harmonic transition-state theory on optB88-vdW//rev-vdW-DF2 predicts that SiH3CH3* → SiH2CH3* + H* on Co/Si-terminated CoSi(100) with 0.6 iPr-dad per nm² (1.56 nm² cell, iPr-dad: 1,4-diisopropyl-1,4-diazabutadiene) (remark: the same calculation in rev-vdW-DF2 missed its lab check on clean surfaces' barriers) has a log₁₀(k_−1/s⁻¹), reverse step, per site with θ = 1 for each reacting adsorbate, T = 300 °C of 7.7 and a decadic logarithm of the reactive sticking coefficient at 300 °C in the absence of blocking by the layer of 0.0.
ωB97X-D3(BJ) gives an intermediate of the gas-phase ligand exchange Ir(EtCp)(cod) + AlH3 → IrH(cod) + AlH2(EtCp) (singlet, with both the old and the new bonds; cod: 1,5-cyclooctadiene) an aluminum–carbon distance for the bond that the reaction forms of 1.97 Å and a Mayer bond order (MBO) of the Al–C bond created during the reaction of 1.17.
r2SCAN ΔSCF on r2SCAN+rVV10 geometries predicts that a C atom (in C5HF6O2; bonded to 3 F and C; one of 2 alike) of reacted hexafluoroacetylacetone (enol) (split into C5HF6O2 (on Hf) and H (on O)) on HfO2 (amorphous, 6.7 surface OH per nm²) (adsorbed at an areal density of 0.84/nm²) (remark: not checked against measurements; one small patch, and a learned potential made the glass; other products may be lower) has a ΔBE(C 1s) relative to the C bonded to 3 F and C in gaseous hfacH, average of 2 such atoms of -2.05 eV, an initial-state part of the C 1s shift (relative to C bonded to 3 F and C in gaseous Hhfac, a mean over 2 such atoms) of -0.94 eV and a final-state (screening) part of the C 1s shift (relative to C bonded to 3 F and C in gaseous Hhfac, a mean over 2 such atoms) of -1.11 eV.
HISS predicts that an O vacancy near the interface of the (001) face of monoclinic ZrO2 on amorphous SiO2 (3.5 Å into the monoclinic ZrO2 from interface 2, at a site bonded to 3 Zr, Fermi level at the VBM of monoclinic ZrO2, against O2 molecules) (remark: one site in one model; not checked against measurements) has an E^f (q = 0) of 6.65 eV.
rev-vdW-DF2 predicts that an ordered monolayer of the carboxylic acid C7H5F9O2 (R-COOH → RCOO* + H*, R = 1H,1H,2H,2H-perfluorohexyl, H* on a surface anion) on uncoated wurtzite-phase ZnO (10-10) (molecules packed at 2.98 per nm², 1 to a cell) (remark: this kind of calculation missed its lab check; such tilts were far too large) has an angle between the chain axis and the surface normal of 49 degrees.
r²SCAN gives an O atom (of a hydroxyl; neighbours Ga at 1.94 Å (which has 5 O), In at 2.32 Å (6 O), In at 2.59 Å (5 O); H at 0.970 Å; 0.97 Å from the defect) at interstitial H (charge -1; as a hydroxyl; nearest metals Ga at 2.3 Å, Ga at 2.6 Å, In at 2.6 Å, In at 2.9 Å and Ga at 3.1 Å) in a-InGaO (In:Ga = 1:1) (remark: not checked against measurements; a learned potential made the glass; metals trap two of the electrons, and in HSE06 such forms are almost never as stable as charge +1; includes a lasting rearrangement of the glass; without the cell's charged background, about 0.2 eV higher per unit of positive charge; with the core hole its sign may differ) an O 1s XPS binding energy shift (initial-state approximation) referenced to the mean of all O sites in the defect-free film of 1.14 eV and a defect-induced initial-state shift in the O 1s binding energy of the same atom of 1.50 eV.
RPBE on r2SCAN geometries predicts that Au_Zr in a-Ru50Zr50 (sample mean, one value per site) (remark: not checked against measurements; a learned potential made the glass; only 1 site gave a value; sites were chosen for an easy hop of the host's atom) has an impurity–vacancy binding energy with a neighboring V_Zr (positive values mean attraction) of 0.16 eV.
HSE gives a Si dangling bond (backed by two Si and one Ge, a centre of the Pb family) with added F near the interface of SiO2 on fully strained Si0.5Ge0.5(001) (a_∥ = a_Si) (at a depth of 0.9 Å in the Si0.5Ge0.5 from interface 1) (remark: one site in one model; the passivant doesn't stay bonded at the defect; the defect moves or rebonds away from this site; its rebonding leaves an atom further out short of a bond) a net spin magnetic moment in charge state -1 of 1 μB, a closest-neighbor bond length of the F atom, to Si, charge state -1 of 1.588 Å, an IAO charge on the fluorine atom (q = -1) of -0.54 e and a maximum on-site spin moment from Hirshfeld partitioning, on Si, charge state -1 of 0.53 μB.
PBE0-D3(BJ)//ωB97X-D3(BJ) predicts that the gas-phase protolysis Nb(NH2)2Cl3 + NH3 → Nb(NH2)3Cl2 + HCl (remark: the same calculation in ωB97M-V missed its lab check on activation energies; the saddle lies below the separated products) has an enthalpic barrier at 298 K from infinitely separated reactants along the singlet reaction path of 19.9 kJ mol⁻¹.
rev-vdW-DF2 gives the reaction CHC* → C2* + H* on Si/Ti-terminated Ti5Si3(0001) (remark: not checked against measurements; the program warned about an electronic state; an adsorbed atom has sunk below the surface) a Δ_rE for separately adsorbed species of -1.42 eV.
PBE0-D3(BJ)/SMD//B3LYP-D4 with 12 explicit outer waters gives the deprotonation of [La(H3SiO4)(H2O)7]²⁺ in water to give [La(H3SiO4)(OH)(H2O)6]⁺ and H⁺ (ligand, in any protonation state: silicate) (remark: the same calculation in ωB97M-V/SMD missed its lab check; the method's mean absolute error on like measurements is 2.2 log units) a −log₁₀ K_a (T = 25 °C) of 7.1.
BEEF-vdW on rev-vdW-DF2 geometries gives an ordered monolayer of the carboxylic acid C5H10O2 (R-COOH → RCOO* + H*, R = butyl, H* on a surface anion) on clean (0001) facet of α-phase Al2O3 (remark: not checked against measurements; a small difference, which magnifies errors) a grafting energy per additional molecule between grafting densities of 2.56 and 3.41 nm⁻² (negative = favourable) of -3.1 eV and a grafting energy per additional molecule between grafting densities of 3.41 and 5.11 nm⁻² (negative = favourable) of -1.6 eV.
DD-PBE0 predicts that F on O's site in amorphous In-Zn oxide (In:Zn = 1:5) (at an O site originally bonded to Zn at 1.96 Å, Zn at 1.99 Å, Zn at 2.01 Å, Zn at 2.09 Å) (remark: a learned potential made the glass; not checked against measurements; one site in one model; includes a lasting rearrangement of the glass) has a reaction energy ΔE for V_O (charge 0) + ½F2 → filled site (charge +1) with E_F at the conduction band minimum (negative if favourable) of -4.87 eV and a reaction energy ΔE for V_O (charge +2) + ½F2 → filled site (charge +1) with E_F at the conduction band minimum (negative if favourable) of -4.90 eV.
r²SCAN predicts that N segregated at the Σ9 (114)[1-10] symmetric tilt grain boundary in bcc W (Γ = 1/0.85 atoms/nm²) (remark: only its sign was checked against measurements) has a Rice-Wang change in work of separation per solute atom, solute at its most stable site on either fracture surface (negative if embrittling) of -1.38 eV and a ΔW_sep (solute at its lowest-energy fracture-surface site) of -0.26 J/m².
HISS predicts that a Na dopant on a Ga site in zinc-blende GaAs (space group F-43m) (net spin moment: 0 μB for charge 0, 1 μB for charge -1) (remark: the spin is unsure; may be a broken-symmetry spin state; such values missed their lab check) has a vertical photoluminescence energy for electron capture at charge 0 of 1.10 eV and a vertical photoionization energy for hole emission from charge state 0 of 0.62 eV.
r²SCAN predicts that MoP (space group P-6m2) (WC-type crystal, [-12-10] shear loading on (10-10), cell otherwise free to relax) has a shear force per unit deformed area at 21% shear strain of 17.2 GPa, a shear force per unit deformed area at 22.8% shear strain of 17.1 GPa and a shear force per unit deformed area at 24.5% shear strain of 16.4 GPa.